{"formula": "Si(100)-(2×1) surface with every surface dimer terminated by one F per atom", "case": "etch step (*Si)2(*SiF)GeF + HF(g) → (*Si)(*SiF)GeF2 + *SiH (HF breaking the Ge-Si back bond; Ge in place of the reacting Si atom), 1.18 nm² cell", "xc": "transition-state theory on HSE06-D3(BJ)//r2SCAN+rVV10", "remark": "r2SCAN+rVV10 missed its lab check on barriers", "log10(rate/s⁻¹) per free site, from the gas at 1 Torr and 25 °C": -21.4, "log10(rate/s⁻¹) per free site, from the gas at 1 Torr and 250 °C": -10.9, "log10(rate/s⁻¹) per free site, from the gas at 1 Torr and 600 °C": -5.3, "log10 of the first-order rate constant in s⁻¹ for reaction of the adsorbed reactant at 25 °C": -18.5, "log10 of the first-order rate constant in s⁻¹ for reaction of the adsorbed reactant at 250 °C": -5.1, "log10 of the first-order rate constant in s⁻¹ for reaction of the adsorbed reactant at 600 °C": 2.0}
{"formula": "amorphous SiO2 with 4.1 OH per nm²", "case": "etch step (*O)2SiF2 + HF(g) → (*O)SiF3 + *OH (HF breaking the Si-O back bond; once the site has reacted with 1 HF), at a site where one Si atom starts bonded to F at 1.57, F at 1.58, O at 1.59, O at 1.61 Å, 1.45 nm² cell", "xc": "transition-state theory on rev-vdW-DF2//r2SCAN+rVV10", "remark": "r2SCAN+rVV10 missed its lab check on barriers; one patch of a glass that a learned potential made; one site of one small amorphous model; the surface is metastable, as it has a lower form", "log10(rate/s⁻¹) per free site, from the gas at 1 Torr and 25 °C": -9.1, "log10(rate/s⁻¹) per free site, from the gas at 1 Torr and 250 °C": -4.1, "log10(rate/s⁻¹) per free site, from the gas at 1 Torr and 600 °C": -1.4, "log10 of the first-order rate constant in s⁻¹ for reaction of the adsorbed reactant at 25 °C": -8.6, "log10 of the first-order rate constant in s⁻¹ for reaction of the adsorbed reactant at 250 °C": 0.4, "log10 of the first-order rate constant in s⁻¹ for reaction of the adsorbed reactant at 600 °C": 5.2}